Task: estimate the r2SCAN+rVV10 result for MnF3 (C2/c).
Answer: calculated least direct gap 0.09 eV